HSE06@PBE gives Ga2AlAs3 (space group Imm2) a calculated band gap of 1.70 eV.
r2SCAN gives a (11-20) slab of B3PAsSb (space group P3m1) (thickness t = 6.8 Å) a calculated band gap of 0.52 eV.